Computed values

r2SCAN meta-GGA gives β-Ga$_{2}$O$_{3}$ (C2/m) containing Ta_Ga defects at 9.5×10²⁰ cm⁻³ (2.5% of all Ga sites) (periodic supercell, dopant charge state q = 0, site next to 6 O, undoped r2SCAN cell parameters, site point group m, SOC not included) (remark: the same calculation in HSE06 missed its lab check) an optical effective mass along a (undoped host with as many electrons in rigid bands) of 0.436 m_e, an optical effective mass along b (undoped host with as many electrons in rigid bands) of 0.424 m_e and an optical effective mass normal to a and b (undoped host with as many electrons in rigid bands) of 0.417 m_e. r2SCAN meta-GGA predicts that In:MgZnO$_{2}$ (Pmc2₁) at [In] = 6.6×10²⁰ cm⁻³, i.e. 3.12% of the Mg sites (ordered alloy, periodically repeated neutral dopants, lattice constants fixed at the undoped r2SCAN values, no SOC) (remark: the same calculation in HSE06 missed its lab check) has an optical effective mass along a (undoped host with as many electrons in rigid bands) of 0.429 m_e, an optical effective mass along b (undoped host with as many electrons in rigid bands) of 0.448 m_e and an optical effective mass along c (undoped host with as many electrons in rigid bands) of 0.439 m_e.